Calculated properties

r2SCAN run on Mg4Pd5Pt4 (I4/m) finished: ε_2 at 0.5 eV excluding the intraband (Drude) term = 85, ε_2 at 0.75 eV excluding the intraband (Drude) term = 62, ε_2 at 1 eV excluding the intraband (Drude) term = 50, ε_2 at 1.25 eV excluding the intraband (Drude) term = 36, ε_2 at 1.5 eV excluding the intraband (Drude) term = 29, ε_2 at 2 eV excluding the intraband (Drude) term = 20
r2SCAN run on FeNiAl2 (Fm-3m) finished: ε_2 at 0.5 eV excluding the intraband (Drude) term = 49, ε_2 at 0.75 eV excluding the intraband (Drude) term = 41, ε_2 at 1 eV excluding the intraband (Drude) term = 35, ε_2 at 1.25 eV excluding the intraband (Drude) term = 30, ε_2 at 1.5 eV excluding the intraband (Drude) term = 30, ε_2 at 2 eV excluding the intraband (Drude) term = 17
r2SCAN run on La3AlGe (Fmmm) finished: ε_2 at 0.5 eV excluding the intraband (Drude) term = 45, ε_2 at 0.75 eV excluding the intraband (Drude) term = 41, ε_2 at 1 eV excluding the intraband (Drude) term = 41, ε_2 at 1.25 eV excluding the intraband (Drude) term = 31, ε_2 at 1.5 eV excluding the intraband (Drude) term = 27, ε_2 at 2 eV excluding the intraband (Drude) term = 24
r2SCAN run on HfCu2Zn2 (Pmmn) finished: ε_2 at 3 eV excluding the intraband (Drude) term = 13, ε_2 at 5 eV excluding the intraband (Drude) term = 7.9